DFT results

At the r2SCAN+rVV10 level, the reaction O-H* + HfCl4 → O-HfCl3* + HCl on methylated a-SiO2 (SiOCH model) with 2.8 Si-CH3 and 1.4 OH per nm² (1.45 nm² supercell) (remark: one patch of a glass that a learned potential made; the slab may have a lower form) shows a dTS(H–Cl) of the bond formed in the reaction of 1.45 Å, a dTS(Hf–O) of the bond formed in the reaction of 2.02 Å, a dTS(O–H) of the bond cleaved in the reaction of 1.35 Å, a dTS(Hf–Cl) of the bond cleaved in the reaction of 2.75 Å, a TS imaginary frequency (lower bound) of 437 cm^-1 and a ZPE correction to the transition-state energy, relative to the separated reactants of -0.12 eV.